First-principles data

Q: What does r2SCAN give for PaRhGe in Pnma?
A: The shear modulus μ is 46 GPa and the tensile modulus is 124 GPa.

Q: What does r2SCAN give for orthorhombic Be3N4W in Pmn21?
A: The shear modulus μ is 116 GPa and the tensile modulus is 290 GPa.

Q: What does r2SCAN give for Co2AlGe in Fm-3m?
A: The shear modulus μ is 96 GPa and the tensile modulus is 247 GPa.

Q: What does r²SCAN+U give for orthorhombic ordered W0.5Mo0.5O2 in Cmmm?
A: The shear modulus μ is 100 GPa and the tensile modulus is 262 GPa.